Calculations on rhombohedral PtAlO2 in #166 with rVV10 (remark: without LO-TO splitting) yield a maximum zone-center phonon frequency (no LO-TO splitting) of 743 1/cm. With DFT-PBEsol, we obtain for orthorhombic NbCoMo4 in #65 (lattice parameters set to NbWMo4 values) (remark: without LO-TO splitting) a maximum zone-center phonon frequency (no LO-TO splitting) of 232 1/cm. Calculations on monoclinic ordered Si0.5Sn0.5 in #8 (external pressure of 3 GPa) with DFT-PBEsol (remark: without LO-TO splitting) yield a maximum zone-center phonon frequency (no LO-TO splitting) of 476 1/cm. With DFT-PBEsol, we obtain for tetragonal lithium gallium disulfide in #122 (remark: without LO-TO splitting) a maximum zone-center phonon frequency (no LO-TO splitting) of 383 1/cm. With r2SCAN+D3(BJ), we obtain for tetragonal silicon(IV) chloride in #121 (remark: without LO-TO splitting) a maximum zone-center phonon frequency (no LO-TO splitting) of 593 1/cm. With PET-OMAD-S (machine-learned potential), we obtain for cubic CuAgZn2 in #225 (remark: without LO-TO splitting) a maximum zone-center phonon frequency (no LO-TO splitting) of 182 1/cm. With vdW-DF2, we obtain for AlCl3 in R-3 (remark: without LO-TO splitting) a maximum zone-center phonon frequency (no LO-TO splitting) of 406 1/cm. Calculations on orthorhombic Ca2BiSb2 in #71 with DFT-PBEsol (remark: without LO-TO splitting) yield a maximum zone-center phonon frequency (no LO-TO splitting) of 186 1/cm. With optB88-vdW, we obtain for trigonal Sr2SeI2 in #164 (lattice parameters set to Sr2TeI2 values) (remark: without LO-TO splitting) a maximum zone-center phonon frequency (no LO-TO splitting) of 157 1/cm. With DFT-r2SCAN, we obtain for trigonal In4Al2P3Sb3 in #156 (-0.8% uniaxial strain parallel to [11-20]) (remark: without LO-TO splitting) a maximum zone-center phonon frequency (no LO-TO splitting) of 426 1/cm. Calculations on tetragonal Zr3Sc3Ru2Rh4 in #139 with DFT-r2SCAN (remark: without LO-TO splitting) yield a maximum zone-center phonon frequency (no LO-TO splitting) of 293 1/cm. Calculations on monoclinic chromium diarsenide in #12 (+3% uniaxial strain parallel to [001]) with PET-OMat-S (machine-learned potential) (remark: without LO-TO splitting) yield a maximum zone-center phonon frequency (no LO-TO splitting) of 332 1/cm. Calculations on cubic AgRhCuSi in #216 with DFT-HSE06 (remark: without LO-TO splitting) yield a maximum zone-center phonon frequency (no LO-TO splitting) of 232 1/cm. With DFT-PBEsol, we obtain for orthorhombic Ga3AlPAs3 in #25 (remark: without LO-TO splitting) a maximum zone-center phonon frequency (no LO-TO splitting) of 414 1/cm. With DFT-r2SCAN, we obtain for tetragonal BeCd3Se4 in #121 (remark: without LO-TO splitting) a maximum zone-center phonon frequency (no LO-TO splitting) of 442 1/cm. Calculations on tetragonal Ba2NbO4 in #139 with DFT-PBEsol (remark: without LO-TO splitting) yield a maximum zone-center phonon frequency (no LO-TO splitting) of 538 1/cm. With DFT-r2SCAN, we obtain for tetragonal ordered Rb0.5Li0.5Cl in #129 (+1.6% uniaxial strain parallel to [001]) (remark: without LO-TO splitting) a maximum zone-center phonon frequency (no LO-TO splitting) of 385 1/cm. Calculations on trigonal CaAu2Se2 in #164 with DFT-r2SCAN (remark: without LO-TO splitting) yield a maximum zone-center phonon frequency (no LO-TO splitting) of 174 1/cm. With DFT-PBEsol, we obtain for BaMgPd2Cd2 in P-3m1 (remark: without LO-TO splitting) a maximum zone-center phonon frequency (no LO-TO splitting) of 198 1/cm. Calculations on Rh2Co3Ni in C2/m (+2% uniaxial strain along [001]) with DFT-PBEsol (remark: without LO-TO splitting) yield a maximum zone-center phonon frequency (no LO-TO splitting) of 275 1/cm. With MACE-MPA-0 (machine-learned potential), we obtain for orthorhombic PtMn3B2 in #42 (remark: without LO-TO splitting) a maximum zone-center phonon frequency (no LO-TO splitting) of 495 1/cm. Calculations on monoclinic MgZn3SeSTe2 in #6 with DFT-r2SCAN (remark: without LO-TO splitting) yield a maximum zone-center phonon frequency (no LO-TO splitting) of 329 1/cm. With HISS, we obtain for orthorhombic WMoIrCo in #47 ((001) biaxial strain, ε = +1.2%) (remark: without LO-TO splitting) a maximum zone-center phonon frequency (no LO-TO splitting) of 239 1/cm. With SevenNet-l3i5 (machine-learned potential), we obtain for kesterite CZGeSe (remark: without LO-TO splitting) a maximum zone-center phonon frequency (no LO-TO splitting) of 236 1/cm.